Calculated properties

| formula | space group | case | method | remark | result |
|---|---|---|---|---|---|
| (10-10) Re1 Si1 Ti1 surface | #189 | 19.5-Å-thick slab | PBE | doubtful: it includes the strain energy of another functional's geometry | surface energy per unit area 2.92 J m-2 |
| KNO3 (nitrate of potash) | #160 | (11-20)-oriented surface, 11.0-Å-thick slab | PBE | - | surface energy per unit area 0.18 J m-2 |
| GeSiN2O | P21 | (001) surface, 4.8 Å film | PBEsol | - | surface energy per unit area 1.54 J m-2 |
| Cs3RbF4 | Pm-3m | Ba substituting for Rb, 1 in 4 | PBEsol | - | ΔE_sub 0.22 eV |
| GaSe | - | sheet | PBE | - | valence band maximum below the vacuum level 5.82 eV |
| Fe2CoNiB2 | Fmm2 | - | PBEsol | - | net magnetization 0.82 Bohr magnetons per atom |
| K1 Na1 Te1 | #62 | neutral Te vacancy, pure-element reservoirs, 24-atom supercell | LAK | doubtful: it includes the strain energy of another functional's geometry | E_form 4.15 eV |
| As7 Ga5 In2 | #1 | neutral As on the Ga site (site 3 of 5), 28 atoms per supercell | r2SCAN | - | maximum local spin moment 0.008 μ_B |